First-principles data

Formula, Theory, Remark, Migration barrier along [11-1] [eV]
diffusion of the pair of substitutional Ta and a vacancy on Si sites along the (112)[1-10] symmetric tilt grain boundary in C11b WSi2, DFT-PBEsol, not checked against measurements, 5.07